1. triclinic Al₂TiO₅(210) slab [P-1, triclinic]: r²SCAN IE (semilocal DFT) 7.94 eV, EA (semi-local DFT) 4.13 eV
2. KYHf3CN4 [R3m], (11-20) surface: r²SCAN surface energy γ 2.3 J/m2